First-principles data

| formula | space group | theory | remark | result |
|---|---|---|---|---|
| BiNaTeSe | R3m | r²SCAN+rVV10 | - | cell volume per atom 29 Å³/atom |
| Pr2TcO5 | I4/m | HSE06 | 4f levels left out | calculated lowest direct bandgap 1.97 eV; calculated E_gap with SO coupling 1.89 eV |